Computed values

PBEsol ΔSCF on r²SCAN+rVV10 geometries predicts that a surface Hf atom (bonded to 6 O, and to O of the adsorbate; 2.0 Å below the adsorbate-free surface's top heavy atom) beside intact adsorbed EtOH on hydroxylated m-HfO2(-111) with 2.3 terminal OH, 2.3 bridging OH and 2.3 H2O per nm² (coverage 0.76 per nm²) (remark: its lab check passed, but had no case like this; less sure for a transition metal in a compound) has a Hf 4f7/2 core-level shift with respect to the substrate line of 0.24 eV.